DFT results

- Zn$_{x}$Cd$_{1-x}$Te (x = 0.125)/Cd$_{x}$Mg$_{1-x}$Te (x = 0.3125) interface, pseudomorphic on Zn$_{0.25}$Cd$_{0.75}$Te(001): HSE06 with spin–orbit coupling CBM of Cd$_{0.3125}$Mg$_{0.6875}$Te relative to Zn$_{0.125}$Cd$_{0.875}$Te 0.585 eV, VBM of Zn$_{0.125}$Cd$_{0.875}$Te relative to Cd$_{0.3125}$Mg$_{0.6875}$Te 0.473 eV, computed E$_{g}$(Zn$_{0.125}$Cd$_{0.875}$Te) 1.30 eV, computed E$_{g}$(Cd$_{0.3125}$Mg$_{0.6875}$Te) 2.36 eV
- In$_{x}$Al$_{1-x}$P (x = 0.25)/In$_{x}$Ga$_{1-x}$P (x = 0.3125) interface, pseudomorphic on Al$_{0.9375}$Ga$_{0.0625}$As(110): HSE06 with spin–orbit coupling CBM of In$_{0.3125}$Ga$_{0.6875}$P relative to In$_{0.25}$Al$_{0.75}$P 0.134 eV, VBM of In$_{0.25}$Al$_{0.75}$P relative to In$_{0.3125}$Ga$_{0.6875}$P -0.396 eV, computed E$_{g}$(In$_{0.25}$Al$_{0.75}$P) 2.14 eV, computed E$_{g}$(In$_{0.3125}$Ga$_{0.6875}$P) 1.87 eV